Calculations on the reaction O-H* + WCl5 → O-WCl4* + HCl at a full inhibitor layer of bis(dimethylamino)dimethylsilane (bound by SiMe2(NMe2)2 + H* → SiC4H12N* + C2H7N; 2.1 per nm²) on non-crystalline SiO2 with 4.1 surface OH groups per square nanometer (1.45 nm² cell, gas at 10 Pa) with transition-state theory on optB88-vdW//r2SCAN+rVV10 (remark: not checked against measurements; one patch of a glass that a learned potential made; the slab has a lower form; with estimated vibrations) yield an Arrhenius activation energy for desorption of the gaseous product at 400 °C of 0.35 eV and a log10 of the desorption rate constant of the gaseous product in s⁻¹ at 400 °C of 12.9.